ordered AlP₀.₅As₀.₅ (R3m) by GGA-PBE → formation energy -0.55 eV per atom
FeNi₃ (Pmmn) by r2SCAN+rVV10 (remark: doubtful: it includes the strain energy of another functional's geometry) → formation energy -0.09 eV per atom
SnPb₆Se₇ (R-3) by SevenNet-0 (machine-learned potential) → formation energy -0.55 eV per atom
NiAs-type platinum monobismuthide (P6₃/mmc) by LDA → formation energy -0.14 eV per atom
SnMgO₂ (P4/nmm) by MACE-MPA-0+D3(BJ) (machine-learned potential) → formation energy -2.03 eV per atom
WNbTa₂O₈ (P2/m) by GGA-PBEsol (remark: doubtful: it includes the strain energy of another functional's geometry) → formation energy -2.43 eV per atom
ζ′-GaAg₂ by rev-vdW-DF2 → formation energy -0.04 eV per atom
CdZn₄MgSe₆ (C2) by MACE-MPA-0 (machine-learned potential) → formation energy -0.79 eV per atom
Pt₃Si₇ (Im-3m) by GGA-PBE → formation energy -0.16 eV per atom
BeAu4S6 (R-3m) by LDA → formation energy -0.10 eV per atom
Ga₂NAs (R3m) by GGA-PBEsol → formation energy -0.13 eV per atom
ZrSiC₂ (P3m1) by GGA-PBE → formation energy -0.01 eV per atom